First-principles data

indium gallium zinc oxide in P2/m, Li dopant on a Zn site, cation-ordered phase, lowest-total-energy configuration at each defect charge | HSEsol (remark: not checked against measurements) | relaxation volume for q = -1, E_F at the VBM: -3.3 Å3 | relaxation volume in charge state -1 with the Fermi level at the conduction band minimum: -7.0 Å3 | gradient of formation energy against tensile biaxial strain, (001) plane, charge -1, p-type limit (E_F at VBM): -53 meV/% | formation energy strain slope, uniaxial tension ∥ [100], q = -1, E_F − E_VBM = 0: -10 meV/%
wurtzite AlN co-doped with Ga (8.33% of cation sites) and Lu (8.33% of cation sites), zero stress, one Al40Ga4Lu4N48 special quasirandom structure (SQS) | HSE (remark: the same calculation in r2SCAN+rVV10 missed its lab check) | ε_∞,⊥: 4.40 | high-frequency dielectric constant parallel to the c axis: 4.56